We ran optB88-vdW on triclinic Ge₄S₇SeSn₄ (No. 1) (remark: doubtful: it includes the strain energy of another functional's geometry) and found that its enthalpy of mixing ΔH_mix from the P21/c end members SnGeS₂ and SnGeSe₂ is 2.142 meV/atom.